DFT results

According to r2SCAN+rVV10, the reaction Sn-O + HF → Sn-F + H-O of one molecule with one Sn-O bond in amorphous SnO2 network (at one 1.97 Å bond picked for a low product, with the attacked Sn bonded to 5 O, and the leaving O to 2 Sn at an angle of 142° to the bond, in the product) (remark: a learned potential made the glass; other bonds change too; the molecule splits at another bond first; the attacked bond doesn't fully break) has a distance from the attacked Sn to the leaving O of 2.08 Å, a distance from the attacked Sn to the molecule's F of 2.18 Å, a distance from the molecule's F to the transferred H of 3.48 Å and a distance from the leaving O to the transferred H of 1.02 Å.